First-principles data

aluminum nitride, aluminum-on-nitrogen antisite defect, spin magnetic moments of 3 and 2 μB in charge states +1 and 0, respectively | DD-r2SCAN | transition level above valence band (+1/0) 4.08 eV | transition level below conduction band (+1/0) 2.57 eV
disilicon dinitride oxide [Cmc21, orthorhombic], cobalt-for-silicon substitution, charge -2, spin 3/2, about C1 symmetry, nucleus: Si with 1 O at 1.64 Å and 3 N at 1.65 to 1.75 Å, 3.16 Å from the atom with the most spin | r2SCAN on HSE06 geometries | net spin on the atom (in its Voronoi cell) 0.007 electrons
monoclinic HfO2 [P21/c], Si on Hf's site next to Ta on Hf's site, charge -1, atom: Ta with 7 O at 1.98 to 2.25 Å, part of the defect | PBEsol ΔSCF on r2SCAN geometries (remark: such values missed their lab check, which had only other elements; the frozen core may make Ta's shifts 10 to 20% too large; less sure, as charge may have moved towards the hole) | core-level Ta 4f binding-energy shift (relative to Ta on Hf's site at charge +1) -1.44 eV
GaN(0001), with OH on three in four of the top Ga atoms and H2O on the rest, recoil ejection of Ga(OH) from the surface, kick along the outward normal to the group Ga(OH) as a whole, which has 3 Ga-N bonds to the surface and whose Ga lies 2.34 Å below the highest atom, 1.05 nm² cell at 0 K, one trajectory after a recoil of 11.01 eV | r2SCAN molecular dynamics | magnetic moment within the Ga(OH)'s atomic spheres (at 11.8 fs) 0.00 μB | magnetic moment within the Ga(OH)'s atomic spheres (at 22.3 fs) 0.00 μB | magnetic moment within the Ga(OH)'s atomic spheres (at 37.3 fs) 0.00 μB | magnetic moment within the Ga(OH)'s atomic spheres (at 56.8 fs) 0.20 μB | magnetic moment within the Ga(OH)'s atomic spheres (at 82.3 fs) 0.25 μB | magnetic moment within the Ga(OH)'s atomic spheres (at 112.3 fs) 0.27 μB
abstraction reaction Al(C2H5)3 + O → Al(C2H4)(C2H5)2 + OH in the gas phase | r2SCAN-D4//ωB97X-D3(BJ) (remark: the same calculation in ωB97M-V missed its lab check on activation energies; the saddle lies below the separated products) | activation enthalpy at 298 K (from separated reactants, triplet path) -215.1 kJ/mol
O vacancy near the amorphous HfO2/amorphous SiO2 interface, 0.8 angstroms inside the SiO2 (amorphous) from interface 1 | TASK (remark: one site in one model; a metastable level in HSE06; the same calculation in HSE06 missed its lab check) | transition level above valence band of amorphous HfO2 (+1/0) 0.60 eV
GeSe2 with an amorphous structure, reaction Ge-Se + HCl → Ge-Cl + H-Se of one molecule with one Ge-Se bond, attack at the Ge of one GeSe4 unit, 2.4 Å bond picked for low final-state energy, leaving Se shared by 2 Ge with a bridging angle of 79° | r2SCAN+rVV10 (remark: a learned potential made the glass; the highest of 3 saddles) | zero-point correction to the transition-state energy (relative to the free gas and the empty glass) 0.00 eV
unpassivated (110) face of rutile-structured GeO2, ordered monolayer of the amine C6H7N (R-NH2 → RNH2*, R = phenyl), 4.2 molecules/nm², 3 per cell | rev-vdW-DF2 (remark: not checked against measurements; sensitive to the slab's thickness; not every molecule is bonded to the surface) | reaction energy per molecule (from the uncoated surface and the gas, negative if favourable) -1.49 eV | reaction energy per area (from the uncoated surface and the gas, negative if favourable) -6.3 eV/nm²